RaAc2O4 (Pnma) | HSE06 | Young's modulus in HSE06: 97 GPa | shear modulus: 37 GPa | bulk modulus: 79 GPa | shear modulus of the softest plane and direction: 31.0 GPa | minimum thermal conductivity: 0.6 W/(m K)
MnAlTaO6 (P42nm) | HSE06 | Young's modulus in HSE06: 351 GPa | shear modulus in HSE06: 139 GPa | bulk modulus in HSE06: 246 GPa | Young's modulus over density: 52.3 GPa cm³/g
TaBO4 (I4_1/amd) | HSE06 | Young's modulus in HSE06: 436 GPa | shear modulus in HSE06: 173 GPa | bulk modulus: 302 GPa
BiPaO4 (R-3m) | HSE06 | Young's modulus in HSE06: 197 GPa | shear modulus in HSE06: 74 GPa | bulk modulus in HSE06: 196 GPa | acoustic impedance: 54.9 MRayl
NaMn3AlO8 (R-3m) | HSE06 | Young's modulus in HSE06: 232 GPa | shear modulus in HSE06: 95 GPa | bulk modulus in HSE06: 135 GPa | Young's modulus over density: 55.0 GPa cm³/g
Ac4Ni3Pt2Hf5Ge4As2F10 (R3m) | HSE06 | Young's modulus in HSE06: 144 GPa | shear modulus in HSE06: 55 GPa | bulk modulus in HSE06: 123 GPa | acoustic impedance: 43.6 MRayl